First-principles data

Ti_Ga-H complex near the a-Al2O3/a-InGa3Zn2O8 interface, 2.2 Å into the amorphous InGa3Zn2O8 from interface 1 | HISS (remark: one site in one model; shallow levels aren't counted) | stable charge with the Fermi level at the VBM of amorphous InGa3Zn2O8: 2 e | stable charge with the Fermi level at the CBM of amorphous InGa3Zn2O8: 1 e